DFT results

r²SCAN gives interstitial B at the coincidence interface of tetragonal MoSi2(110) with Ti(0001) (solute coverage 1 atom per 0.71 nm², 4:9 coincidence cell, 0.1° rotation, Ti strained 2.8% and 2.5%) (remark: not checked against measurements; an idealized interface, with no sites tried inside the Ti; a lower, rearranged form isn't counted) an E_seg at the most stable site, relative to a bulk MoSi2 interstitial site (negative = bound) of -2.16 eV.